Q: What does DFT (r2SCAN) give for Zn₃BeS₄ (P4̄m2, No. 115)?
A: The volume per atom is 18.2 Å³ per atom.

Q: What does hybrid DFT (HSE06) give for Li₆C₃Cl₂ (Pbca, No. 61)?
A: The volume per atom is 13.9 Å³ per atom.